{"compound": "Cr2InC", "space_group": "R3m, no. 160", "method": "r²SCAN", "elastic Debye temperature [K]": 536.9}
{"compound": "Zn2P2O7", "space_group": "P21/c, no. 14", "method": "GGA-PBEsol", "elastic Debye temperature [K]": 507.9}
{"compound": "NaYIn2I6", "space_group": "R3", "method": "GGA-PBEsol", "elastic Debye temperature [K]": 87.04}
{"compound": "RhCu4Al5", "space_group": "C2/m, no. 12", "method": "r²SCAN", "elastic Debye temperature [K]": 496.9}
{"compound": "ScZrTaO6", "space_group": "P-31c, no. 163", "system": "in the ScTiTaO6 lattice", "method": "r²SCAN", "elastic Debye temperature [K]": 568.9}
{"compound": "La4BiAs2Te", "space_group": "P2/m", "method": "GGA-PBEsol", "elastic Debye temperature [K]": 238.4}
{"compound": "PdTl2F6", "space_group": "P-3m1, no. 164", "method": "r²SCAN", "elastic Debye temperature [K]": 174.8}
{"compound": "SrMg3SnN4", "space_group": "Cm, no. 8", "method": "GGA-PBEsol", "elastic Debye temperature [K]": 459.9}
{"compound": "Ca2CN2H2", "space_group": "P-3m1, no. 164", "system": "in the Sr2CN2H2 lattice", "method": "r²SCAN", "elastic Debye temperature [K]": 429.7}
{"compound": "NbRh2", "space_group": "I4/mmm, no. 139", "method": "r²SCAN", "elastic Debye temperature [K]": 364.6}
{"compound": "Hf2MoPt", "space_group": "P4/mmm, no. 123", "method": "GGA-PBEsol", "elastic Debye temperature [K]": 277.6}
{"compound": "TlLuTe2", "space_group": "P63/mmc, no. 194", "method": "r²SCAN", "elastic Debye temperature [K]": 164.7}
{"compound": "Ta2Nb2Ru5", "space_group": "Immm, no. 71", "method": "r²SCAN", "elastic Debye temperature [K]": 366.1}
{"compound": "Os9O10", "space_group": "P-1", "method": "GGA-PBEsol", "elastic Debye temperature [K]": 333.1}
{"compound": "CsSbF4", "space_group": "C2, no. 5", "method": "GGA-PBEsol", "elastic Debye temperature [K]": 131.1}
{"compound": "K2CdCl4", "space_group": "C2/m", "method": "r²SCAN", "elastic Debye temperature [K]": 215.5}